Simulation summary

WC gives Ag4Hg2SiGeS8 [Pm] (remark: doubtful: it includes the strain energy of another functional's geometry) an energy of mixing from Ag2HgSiS4 and Ag2HgGeS4 in the Pmn21 structure of 0.390 meV/atom.